crystal; space group; system; method; energy relative to the R3m phase [meV/atom]
6H-SiC; #186; P63mc (form 2) before relaxation; GFN1-xTB (tight binding); 2.02